Calculated properties

With r2SCAN ΔSCF on r2SCAN+rVV10 geometries, we obtain for a surface O atom (bonded to Hf, and to Si of the adsorbate; accepting an H bond from O; level with the adsorbate-free surface's top heavy atom) beside the adsorbed product of the step O-H* + SiH3(NSi2H6) → O-SiH3* + disilazane on hydroxylated (-111) surface of monoclinic HfO2 with 2.3 terminal and 2.3 bridging OH groups per nm² (adsorbate coverage of 0.76 per nm²) (remark: its lab check passed, but had no case like this; the product may have lower forms) an O 1s binding energy (referenced to the vacuum level of the adsorbate-free surface, calibrated to one measured line) of 535.35 eV, a binding energy offset of the oxygen 1s photoemission peak from the substrate's own peak of 0.14 eV, an O 1s core-level shift excluding final-state screening, relative to the same line of the substrate of -0.45 eV and a final-state (screening) contribution to the O 1s binding energy shift from the substrate line of 0.59 eV.

Calculations on an O atom (in C4H13N2O3Si; bonded to H and O; accepting an H bond from O, donating an H bond to O) of the adsorbed product of the step O-SiH(NMe2)2* + O3 → O-Si(NMe2)2(OOOH)* (earlier: SiH(NMe2)3 binds at O-H and loses NMe2 as HNMe2) on α-cristobalite SiO2(101) with 4.9 Q³ silanols/nm² (adsorbate coverage of 0.61 per nm²) with HSE06 ΔSCF on r2SCAN+rVV10 geometries (remark: its lab check passed, but had no case like this; the product may have lower forms; less sure, as electrons probably drifted into a level that the hole pulls down) yield an O 1s binding energy (referenced to the vacuum level of the adsorbate-free surface, calibrated to one measured line) of 539.99 eV and a binding energy offset of the oxygen 1s photoemission peak from the substrate's own peak of 2.04 eV.